Crystal	Case	Theory	Remark	Arrhenius activation energy of the surface reaction starting from the adsorbed state at 400 °C [eV]	log10 of the first-order rate constant for reaction of the adsorbed species, in s⁻¹, at 400 °C	Base-10 logarithm of the per-site forward rate in s⁻¹ at 400 °C, assuming no reverse reaction
bare TiN(100)	reaction MoCl5 → MoCl4* + Cl* at a full inhibitor layer of octylphosphonic acid (bound by OctPO3H2 → PC8H18O3* + ½ H2; 5.0 per nm²), less one molecule per cell,, 1.78 nm² cell, gas at 10 Pa	transition-state theory on rev-vdW-DF2//r2SCAN+rVV10	not checked against measurements; an unconfirmed saddle; each molecule is taken to wait as the bound ion; the adsorbed precursor is ionized, so this holds only at about one per cell; with estimated vibrations	0.70	5.6	1.1